Computed values

[r2SCAN+rVV10] TaNd3O7(101) surface in Cmcm, no. 63: surface formation energy = 1.24 J m⁻²
[DFT-r2SCAN] ZnCa3O(100) surface in I4/mcm, no. 140: surface formation energy = 0.79 J m⁻²
[DFT-r2SCAN] BaSrSmSbO6 in F-43m, (311) surface: surface formation energy = 1.39 J m⁻²
[DFT-r2SCAN] Tb3Ni4Si4 in Immm, (107) surface, no spin: surface formation energy = 1.52 J m⁻²
[DFT-r2SCAN] CdI2-type HfTe2(0001) surface: surface formation energy = 0.04 J m⁻²
[DFT-r2SCAN] Al2Ra4O7(010) surface in P21/c, no. 14: surface formation energy = 0.70 J m⁻²
[DFT-r2SCAN] CoFeZr(013) surface in Imma, no. 74: surface formation energy = 2.28 J m⁻²
[DFT-r2SCAN] InNi2Ti2(110) surface in P42/mnm, no. 136, treated as non-magnetic: surface formation energy = 1.95 J m⁻²
[r2SCAN+rVV10] Mn2BiSrO6(001) surface in I4mm, no. 107: surface formation energy = 1.02 J m⁻²
[DFT-r2SCAN] CoZr4N2(021) surface in Cmcm, no. 63: surface formation energy = 2.22 J m⁻²
[DFT-r2SCAN] InLa2Te(10-11) surface in R-3m, no. 166: surface formation energy = 0.76 J m⁻²
[DFT-r2SCAN] WC-type VN(21-30) surface in P-6m2, no. 187: surface formation energy = 3.62 J m⁻²
[r2SCAN+rVV10] NaCs2AsBr6(210) surface in Fm-3m, no. 225: surface formation energy = 0.28 J m⁻²
[DFT-r2SCAN] filled skutterudite CaOs4Sb12 in Im-3, (301) surface: surface formation energy = 0.98 J m⁻²
[DFT-r2SCAN] IrOsSc2(311) surface in Fm-3m, no. 225: surface formation energy = 2.25 J m⁻²
[DFT-r2SCAN] La2SiO5(100) surface in P21/c, no. 14: surface formation energy = 0.93 J m⁻²